Simulation summary

PET-OMat-S+D3(BJ) (machine-learned potential) run on stannite copper cadmium germanium sulfide, (100) surface plane, 13.6 Å thick finished: surface energy = 1.04 J/m²
r2SCAN+SOC run on intermetallic Pt7Ag2 (P-31m, trigonal), (0001) surface plane, 6.9 Å thick (remark: doubtful: it includes the strain energy of another functional's geometry) finished: surface energy = 1.44 J/m²
r2SCAN+SOC run on intermetallic TiNb2Mo6 (P-1, triclinic), (010) surface plane, 13.3 Å thick (remark: doubtful: it includes the strain energy of another functional's geometry) finished: surface energy = 2.76 J/m²
SevenNet-0 (machine-learned potential) run on Ag2PdO2 (Immm), (010) surface, 9.0 Å film finished: surface energy = 0.53 J/m²